| compound | symmetry | system | theory | remark | dipolar hyperfine constant T for ⁴⁷Ti (A∥ = a_iso + 2T) [MHz] |
|---|---|---|---|---|---|
| 4H-SiC | P63mc | Si on C's site next to Ti on Si's site, 4H polytype, charge +1, spin 1/2, on the quasi-cubic site of C and the quasi-cubic site of Si, about C3v symmetry, nucleus: Ti with 4 C at 1.97 to 2.16 Å and 4 Si at 2.49 to 2.57 Å, part of the defect, 2.49 Å from the atom with the most spin | hybrid DFT (HSE06) | transition-metal guests' couplings missed their lab check; the orbital term is left out, and may be large | -6.44 |
| HfZrO4 | Pc | Ti on Hf's site next to interstitial H, polar orthorhombic phase, Hf and Zr in alternate (001) planes, charge 0, spin 1/2, about C1 symmetry, nucleus: Ti with 7 O at 2.08 to 2.36 Å and 1 H at 2.30 Å, part of the defect and with the most spin | DD-PBE0 on HSE06 geometries | transition-metal guests' couplings missed their lab check; the orbital term is left out, and may be large | 17.5 |
| wurtzite AlN | P63mc | Ti on the Al site adjacent to H in an interstitial position, charge +1, spin 1/2, about Cs symmetry, nucleus: Ti with 4 N at 1.94 to 2.14 Å, part of the defect and with the most spin | r2SCAN on HSE06 geometries | transition-metal guests' couplings missed their lab check; this charge is never the stable one; the orbital term is left out, and may be large; in a test radical the isotropic part was over 25% off the all-electron value | 14.4 |